[r2SCAN] LiAlSe2O8 in #12: static dielectric constant = 9
[PBEsol] K6B2AsP3 in #1: static dielectric constant = 10
[r²SCAN+D4] Cs2CaCl2I2 in #139: static dielectric constant = 6
[PBEsol] GaAl2BN4 in #82: static dielectric constant = 10
[r2SCAN] Zn3AsBrCl2 in #6: static dielectric constant = 9
[PBEsol] CAS2 (CaAl2Si2O8) in #147: static dielectric constant = 7 [expt.: CaAl2Si2O8 (anorthite, P-1): static permittivity 6.88]
[PBEsol] Hf2N2Se in #164: static dielectric constant = 24
[r2SCAN] lanthanum vanadate (LaVO4) in #88, at 1.5 GPa: static dielectric constant = 17
[r2SCAN] SiO2 in P21/c, -1.5% biaxial strain in the (100) plane: static dielectric constant = 4 [expt.: unstrained SiO2 (amorphous, vitreous silica): static permittivity 4]
[r2SCAN] Ba3Hf2O7 in I4/mmm: static dielectric constant = 30
[PBEsol] Lu2MoO6 in #121: static dielectric constant = 12
[r2SCAN] CsRb2ReO4 in #82, under biaxial strain of +1.6% in the (001) plane: static dielectric constant = 9
[PBEsol] K2LaBiTe4 in P2/m: static dielectric constant = 21
[PBEsol] tantalum pentoxide (Ta2O5) in #59 (remark: doubtful: two programs disagree under PBEsol): static dielectric constant = 60 [expt.: Ta2O5 (phase not stated): static permittivity 24 (approximate value)]
[r2SCAN] Li3ClI2 in #44, under biaxial strain of +0.75% in the (001) plane: static dielectric constant = 5
[r2SCAN] MgBe4S2Se3 in Imm2: static dielectric constant = 8
[r²SCAN+D3(BJ)] InVO4 in I41/a: static dielectric constant = 20
[PBEsol] ZnAl2HfO6 in R3: static dielectric constant = 16
[r²SCAN+D4] potassium oxide (K2O) in #62: static dielectric constant = 11 [expt.: K2O (Fm-3m): static permittivity 16 (at 450 MHz)]
[PBEsol] Rb2NaGaI4 in #10: static dielectric constant = 9
[r²SCAN+D3(BJ)] SrAlInSnO6 in #146: static dielectric constant = 9
[PBEsol] InAl4Sb5 in I-4, on the lattice of GaAl4Sb5: static dielectric constant = 14
[PBEsol] ordered Cs0.5Rb2.5AuBr2 in #12: static dielectric constant = 6
[PBEsol] ordered Mg0.125Zn0.875S0.75Se0.25 in #156: static dielectric constant = 9
[PBEsol] BaCdB2O5 in #5, lattice fixed to that of BaMgB2O5: static dielectric constant = 9
[r2SCAN] CuGaC4P4 in #215: static dielectric constant = 4
[r2SCAN] gurimite (barium orthovanadate), -1.5% biaxial (0001) strain at constant perpendicular cell length: static dielectric constant = 17 [expt.: unstrained Ba3V2O8 (R-3m): static permittivity 13 (ceramic, at microwave frequency)]
[PBEsol] Al6As5Sb in #115 (remark: doubtful): static dielectric constant = 12
[r2SCAN] Al2SiO5 in Cmcm: static dielectric constant = 11 [expt.: Al2SiO5 (sillimanite, Pnma): static permittivity 11 (at 1 MHz)]
[PBEsol] CdSiGeO5 in #15: static dielectric constant = 12
[PBEsol] CaNiF6 in #148, +3% [1-100] uniaxial strain: static dielectric constant = 6
[PBEsol] Ca4TeSe3 in R-3m: static dielectric constant = 12